Computed values

Mo-for-B substitution in a suspended h-BN monolayer by HSE06 (remark: such values missed their lab check) -> transition level above valence band (+1/0) 0.78 eV, transition level relative to the vacuum level (+1/0) -5.79 eV
Pb2ZrTiO6 (R3m), N on O's site, on the 9b site with 1 Zr + 1 Ti + 1 Pb neighbours at a mean 2.19 Å by HSE06 -> distance from the N atom to its nearest neighbour, O (charge +5) 1.26 Å, displacement of the N atom from the lattice site (charge +5) 2.23 Å, distance from the N atom to its nearest neighbour, O (charge +4) 1.34 Å, displacement of the N atom from the lattice site (charge +4) 1.83 Å, distance from the N atom to its nearest neighbour, Ti (charge -1) 1.93 Å, displacement of the N atom from the lattice site (charge -1) 0.06 Å
V3B2 (P4/mbm), r2SCAN structure by LAK + Boltzmann transport with a constant mean free path (remark: not checked against measurements) -> transverse orbital magnetoresistance Δρ/ρ (averaged over three axes, with field times mean free path at 100 T nm) 1.4 %, transverse orbital magnetoresistance Δρ/ρ (averaged over three axes, with field times mean free path at 1000 T nm) 31 %, longitudinal orbital magnetoresistance Δρ/ρ (averaged over three axes, with field times mean free path at 100 T nm) 0.39 %, longitudinal orbital magnetoresistance Δρ/ρ (averaged over three axes, with field times mean free path at 1000 T nm) 5.9 %
MgAl2O4 spinel (Fd-3m), copper at the aluminum position by DD-RSH-CAM (remark: the carriers may be the host's own; a charge may not be stable; this method missed its lab check) -> highest stable charge 2 e